Computed values

AlGaCa$_4$ (F-43m, #216)
functional: DFT (r2SCAN)
mean net atomic charge of Ca from Bader analysis: 1.15 e
mean net atomic charge of Ga from Bader analysis: -2.77 e
mean net atomic charge of Al from Bader analysis: -1.52 e

CaCr3(BO3)4 (R32)
functional: r2SCAN+U
mean net atomic charge of Ca from Bader analysis: 1.65 e
mean net atomic charge of Cr from Bader analysis: 2.02 e
mean net atomic charge of B from Bader analysis: 2.42 e
mean net atomic charge of O from Bader analysis: -1.45 e

Fe$_2$Co$_6$Ca$_7$SrO$_{24}$ (Amm2, #38)
functional: r2SCAN+U
mean net atomic charge of Sr from Bader analysis: 1.62 e
mean net atomic charge of Ca from Bader analysis: 1.62 e
mean net atomic charge of Co from Bader analysis: 1.76 e
mean net atomic charge of Fe from Bader analysis: 1.97 e
mean net atomic charge of O from Bader analysis: -1.14 e

Mg2TiIr5Si2 (P4/mbm)
functional: DFT (r2SCAN)
mean net atomic charge of Mg from Bader analysis: 1.68 e
mean net atomic charge of Ti from Bader analysis: 1.57 e
mean net atomic charge of Ir from Bader analysis: -1.54 e
mean net atomic charge of Si from Bader analysis: 1.40 e

Al$_5$Pd$_4$Ru (P4/mmm, #123)
functional: DFT (r2SCAN)
mean net atomic charge of Ru from Bader analysis: -2.46 e
mean net atomic charge of Pd from Bader analysis: -1.75 e
mean net atomic charge of Al from Bader analysis: 1.89 e

C10H20Cl2N4Pd (P21/c)
functional: r2SCAN+rVV10
mean net atomic charge of N from Bader analysis: -1.27 e
mean net atomic charge of H from Bader analysis: 0.05 e
mean net atomic charge of Pd from Bader analysis: 0.73 e
mean net atomic charge of C from Bader analysis: 0.45 e
mean net atomic charge of Cl from Bader analysis: -0.58 e

zinc-blende AlSb
functional: r2SCAN+rVV10
mean net atomic charge of Al from Bader analysis: 1.81 e
mean net atomic charge of Sb from Bader analysis: -1.81 e

Cu$_2$Ni$_6$N (Fm-3m, #225)
functional: DFT (r2SCAN)
mean net atomic charge of Ni from Bader analysis: 0.17 e
mean net atomic charge of Cu from Bader analysis: 0.05 e
mean net atomic charge of N from Bader analysis: -1.12 e

VFeFrF$_6$ (Imma, #74)
functional: r2SCAN+U
mean net atomic charge of Fr from Bader analysis: 0.96 e
mean net atomic charge of Fe from Bader analysis: 1.62 e
mean net atomic charge of V from Bader analysis: 2.12 e
mean net atomic charge of F from Bader analysis: -0.78 e

AgInAs2O7 (C2/c)
functional: DFT (r2SCAN)
mean net atomic charge of Ag from Bader analysis: 0.74 e
mean net atomic charge of In from Bader analysis: 2.11 e
mean net atomic charge of As from Bader analysis: 2.84 e
mean net atomic charge of O from Bader analysis: -1.22 e

Ta$_2$FeBa$_3$O$_9$ (C2/m, #12)
functional: r2SCAN+U
mean net atomic charge of Ba from Bader analysis: 1.59 e
mean net atomic charge of Fe from Bader analysis: 1.51 e
mean net atomic charge of Ta from Bader analysis: 2.95 e
mean net atomic charge of O from Bader analysis: -1.35 e

Al$_2$Ga$_2$Ca (I4/mmm, #139)
functional: DFT (r2SCAN)
mean net atomic charge of Ca from Bader analysis: 1.38 e
mean net atomic charge of Ga from Bader analysis: -1.83 e
mean net atomic charge of Al from Bader analysis: 1.14 e

Ir$_4$MgLa$_2$As$_3$ (P-4m2, #115)
functional: DFT (r2SCAN)
mean net atomic charge of La from Bader analysis: 1.60 e
mean net atomic charge of Mg from Bader analysis: 1.58 e
mean net atomic charge of Ir from Bader analysis: -1.01 e
mean net atomic charge of As from Bader analysis: -0.24 e

Sr2TaWO6 (Fm-3m)
functional: r2SCAN+U
mean net atomic charge of Sr from Bader analysis: 1.65 e
mean net atomic charge of Ta from Bader analysis: 2.93 e
mean net atomic charge of W from Bader analysis: 2.12 e
mean net atomic charge of O from Bader analysis: -1.39 e

Ag$_5$RhLa$_6$ (Cmmm, #65)
functional: DFT (r2SCAN)
mean net atomic charge of La from Bader analysis: 1.30 e
mean net atomic charge of Rh from Bader analysis: -1.83 e
mean net atomic charge of Ag from Bader analysis: -1.19 e

AuCu$_2$Pt (Fm-3m, #225)
functional: DFT (r2SCAN)
mean net atomic charge of Pt from Bader analysis: -0.48 e
mean net atomic charge of Cu from Bader analysis: 0.39 e
mean net atomic charge of Au from Bader analysis: -0.30 e

PdNb$_2$Zr$_2$ (I4/mmm, #139)
functional: DFT (r2SCAN)
mean net atomic charge of Zr from Bader analysis: 1.10 e
mean net atomic charge of Nb from Bader analysis: -0.33 e
mean net atomic charge of Pd from Bader analysis: -1.52 e

CaZnF5 (C2/c)
functional: DFT (r2SCAN)
mean net atomic charge of Ca from Bader analysis: 1.72 e
mean net atomic charge of Zn from Bader analysis: 1.76 e
mean net atomic charge of F from Bader analysis: -0.69 e

Ti3Rh (Pm-3n)
functional: DFT (r2SCAN)
mean net atomic charge of Ti from Bader analysis: 0.83 e
mean net atomic charge of Rh from Bader analysis: -2.50 e

C$_{14}$H$_{18}$Ag$_2$Br$_4$N$_2$ (P2$_1$/c, #14)
functional: r2SCAN+rVV10
mean net atomic charge of Ag from Bader analysis: 0.45 e
mean net atomic charge of C from Bader analysis: 0.18 e
mean net atomic charge of N from Bader analysis: -1.34 e
mean net atomic charge of H from Bader analysis: 0.10 e
mean net atomic charge of Br from Bader analysis: -0.62 e

HgAg$_2$SiTe$_2$Se$_2$ (C2, #5)
functional: r2SCAN+rVV10
mean net atomic charge of Ag from Bader analysis: 0.24 e
mean net atomic charge of Hg from Bader analysis: 0.29 e
mean net atomic charge of Si from Bader analysis: 1.56 e
mean net atomic charge of Te from Bader analysis: -0.30 e
mean net atomic charge of Se from Bader analysis: -0.86 e

RbSe3S (P-1)
functional: r2SCAN+rVV10
mean net atomic charge of Rb from Bader analysis: 0.82 e
mean net atomic charge of Se from Bader analysis: -0.13 e
mean net atomic charge of S from Bader analysis: -0.43 e

PuTlK$_2$Cl$_6$ (P2$_1$/c, #14)
functional: r2SCAN+U
mean net atomic charge of K from Bader analysis: 0.88 e
mean net atomic charge of Tl from Bader analysis: 0.76 e
mean net atomic charge of Pu from Bader analysis: 2.06 e
mean net atomic charge of Cl from Bader analysis: -0.76 e

Ga$_3$Pt$_2$La$_3$ (Cmcm, #63)
functional: DFT (r2SCAN)
mean net atomic charge of La from Bader analysis: 1.51 e
mean net atomic charge of Pt from Bader analysis: -1.54 e
mean net atomic charge of Ga from Bader analysis: -0.48 e